1. Nb4WSe10 (R3m), -3% biaxial strain in the (0001) plane: rVV10 average volume per atom 21.5 Å3/atom
2. Y₄RuNi₃ (No. 139), ordering with I4/mmm symmetry, 50% of pairs unlike: OFR2 (remark: doubtful: it includes the strain energy of another functional's geometry) formation energy per atom -0.34 eV atom⁻¹
3. Re₅Ag₃ (No. 35): rMS-RPBEl (remark: doubtful: it includes the strain energy of another functional's geometry) formation energy per atom 0.48 eV atom⁻¹
4. PbSrBiSbO₆ (No. 216): PET-MAD-S 1.6 (machine-learned potential) lowest q = 0 optical phonon frequency ν_opt (minus sign if imaginary) -205.1 cm^-1
5. Gd₃Si₇ (No. 65): MACE-MPA-0 (machine-learned potential) (remark: without LO-TO splitting) maximum zone-center phonon frequency (no LO-TO splitting) 419 cm^-1
6. 2H-tantalum disulfide: MS-PBEl (remark: doubtful: it includes the strain energy of another functional's geometry) total energy with respect to the P42/mnm structure -201.5 meV per atom
7. B₅AlP₅As (No. 156): r2SCAN average volume per atom 13.3 Å3/atom
8. InAsSTe₂ (No. 44): OFR2 (remark: doubtful) density of states within about 0.2 eV of the Fermi energy 0.368 states/eV per atom
9. NaCdI3 (R-3), +2% biaxial strain in the (0001) plane: vdW-DF2 conduction-band effective mass 0.25 m_0
10. WReSeS₃, freestanding sheet, εxx = +2%, other strain components zero, x ∥ shortest lattice vector: TASK (remark: doubtful) work function Φ 3.89 eV
11. CsAcS₂ (No. 194): SevenNet-l3i5 (machine-learned potential) (remark: without LO-TO splitting) maximum zone-center phonon frequency (no LO-TO splitting) 209 cm^-1
12. As2Ga2S3Te3 (R3m), -0.5% biaxial strain in the (0001) plane: r²SCAN+rVV10 a-axis lattice constant 3.761 Å, length of lattice vector c 56.87 Å, volumetric mass density 5.494 g/cm^3, mean nearest-neighbor separation 2.640 Å, shortest S–neighbor distance in the first coordination shell 2.438 Å, maximum first-shell bond length around sulfur 2.784 Å